DFT results

Calculations on Cs2CdGeS4 [I-4] with DFT (PBEsol) yield a volume of 29.7 A^3/atom.